Simulation summary

- a-InGaZnO₄ (cooling rate 270 K/ps), O atom (bonded to 2 In and 1 Zn at 1.91 to 2.10 Å), defect-free, melt-quenched sample 3: LAK on r²SCAN geometries (remark: such values missed their lab check; a learned potential made the glass) oxygen-17 quadrupolar coupling C_Q 5.03 MHz